Q: What does LAK on r2SCAN geometries give for an O atom (bonded to 2 In and 2 Zn; 3.26 Å from the defect) at an O vacancy (charge 0; the missing O was bonded to 2 In and 2 Ga; nearest metals Ga at 1.7 Å, In at 1.8 Å, In at 2.4 Å, Ga at 2.5 Å and In at 3.3 Å) in low-density a-InGaZnO₄ model with ρ = 5.53 g·cm⁻³ (remark: such values missed their lab check; a learned potential made the glass)?
A: The C_Q(¹⁷O) is 2.70 MHz.